We ran r2SCAN on r2SCAN+rVV10 geometries on a surface Ir atom (bonded to 9 Ir, and to Cl of the adsorbate; 1.2 Å below the adsorbate-free surface's top heavy atom; one of 2 alike) beside intact adsorbed HfCl4 on Ir(111)-(2×2)-O (θ = 1/4, fcc sites) (coverage 0.98 per nm²) and found that its ground-state Bader charge of Ir is 0.08 e and its Ir Bader charge (core-hole state, incl. hole charge) is -0.08 e.